Simulation summary

Formula & Symmetry & Case & Functional & Electrical resistivity due to phonon scattering at 77 K in the Ziman approximation, using r2SCAN with any correction for spin-orbit interaction [μΩ-cm] \\
\hline
In₄SbTe₃ & I4/mmm & - & the Boltzmann equation for a metal (r²SCAN, scaled by Ziman's formula, with PBEsol's spin-orbit correction) & 4.16 \\
NaIrP & P4/nmm & - & the Boltzmann equation for a metal (r²SCAN, scaled by Ziman's formula, with PBEsol's spin-orbit correction) & 17.86 \\
Lu₂Cu₂In & P4/mbm & - & the Boltzmann equation for a metal (r²SCAN, scaled by Ziman's formula, with PBEsol's spin-orbit correction) & 6.41 \\
Ba2Au3Si & Imm2 & spin-orbit: if heavy & the Boltzmann equation for a metal (r²SCAN, scaled by Ziman's formula, with PBEsol's spin-orbit correction) & 13.29 \\
Sc₅Re₂C₇ & Cmmm & - & the Boltzmann equation for a metal (r²SCAN, scaled by Ziman's formula, with PBEsol's spin-orbit correction) & 2.07 \\
InTe & Fm3̄m & - & the Boltzmann equation for a metal (r²SCAN, scaled by Ziman's formula, with PBEsol's spin-orbit correction) & 5.45 \\
HfZr3N4 & P-6m2 & spin-orbit: if heavy & the Boltzmann equation for a metal (r²SCAN, scaled by Ziman's formula, with PBEsol's spin-orbit correction) & 2.67 \\
Sc₂HfN₃ & P3̄m1 & - & the Boltzmann equation for a metal (r²SCAN, scaled by Ziman's formula, with PBEsol's spin-orbit correction) & 0.77 \\
C15 HfNi₂ & - & - & the Boltzmann equation for a metal (r²SCAN, scaled by Ziman's formula, with PBEsol's spin-orbit correction) & 12.29 \\
Ta₂Si & I4/mcm & - & the Boltzmann equation for a metal (r²SCAN, scaled by Ziman's formula, with PBEsol's spin-orbit correction) & 6.51 \\
AuSb & Fm3̄m & - & the Boltzmann equation for a metal (r²SCAN, scaled by Ziman's formula, with PBEsol's spin-orbit correction) & 2.72 \\
RhAuBi₂ & P3̄m1 & - & the Boltzmann equation for a metal (r²SCAN, scaled by Ziman's formula, with PBEsol's spin-orbit correction) & 5.84 \\
Ti₂PbSi₃ & Pmmn & - & the Boltzmann equation for a metal (r²SCAN, scaled by Ziman's formula, with PBEsol's spin-orbit correction) & 8.93 \\
CaTa₂Ru₃ & P4/mmm & - & the Boltzmann equation for a metal (r²SCAN, scaled by Ziman's formula, with PBEsol's spin-orbit correction) & 4.16 \\
ScW₂ & Fd3̄m & spin-orbit: if heavy & the Boltzmann equation for a metal (r²SCAN, scaled by Ziman's formula, with PBEsol's spin-orbit correction) & 3.36 \\
ordered Ta₀.₅Nb₀.₅ & Cmmm & - & the Boltzmann equation for a metal (r²SCAN, scaled by Ziman's formula, with PBEsol's spin-orbit correction) & 3.43 \\
pyrite-type PtBi₂ & Pa3̄ & - & the Boltzmann equation for a metal (r²SCAN, scaled by Ziman's formula, with PBEsol's spin-orbit correction) & 7.61 \\
Zr5Sn3O & P63/mcm & - & the Boltzmann equation for a metal (r²SCAN, scaled by Ziman's formula, with PBEsol's spin-orbit correction) & 11.60 \\
Hf₃ZrBN₃ & R3m & spin-orbit: if heavy & the Boltzmann equation for a metal (r²SCAN, scaled by Ziman's formula, with PBEsol's spin-orbit correction) & 3.88 \\
HfCu4Be & R3m & - & the Boltzmann equation for a metal (r²SCAN, scaled by Ziman's formula, with PBEsol's spin-orbit correction) & 2.50 \\
Y₃PtO & Cmcm & - & the Boltzmann equation for a metal (r²SCAN, scaled by Ziman's formula, with PBEsol's spin-orbit correction) & 22.51 \\
Sr₂PtAs₂ & C2/m & - & the Boltzmann equation for a metal (r²SCAN, scaled by Ziman's formula, with PBEsol's spin-orbit correction) & 21.86 \\
TaPd₂ & Immm & - & the Boltzmann equation for a metal (r²SCAN, scaled by Ziman's formula, with PBEsol's spin-orbit correction) & 3.03 \\
V₄W₃Al & Im3̄m & spin-orbit: if heavy & the Boltzmann equation for a metal (r²SCAN, scaled by Ziman's formula, with PBEsol's spin-orbit correction) & 1.07 \\